Task: estimate the HSE06 result for Mg<sub>2</sub>Cd<sub>4</sub>SeS<sub>3</sub>Te<sub>2</sub> [#1] (remark: doubtful: it includes the strain energy of another functional's geometry).
Answer: energy of mixing from MgCd2S2Te and MgCd2Se2Te in the Imm2 structure 1.453 meV/atom

Task: estimate the BLYP result for BaZrCu [#129].
Answer: energy of formation 0.01 eV per atom

Task: estimate the AM05 result for RuNi<sub>2</sub>Ge<sub>3</sub> [#123] (remark: doubtful: it includes the strain energy of another functional's geometry).
Answer: energy of formation -0.20 eV per atom

Task: estimate the HISS result for InAl<sub>2</sub>GaP<sub>2</sub>Sb<sub>2</sub> [#6].
Answer: calculated band gap 1.12 eV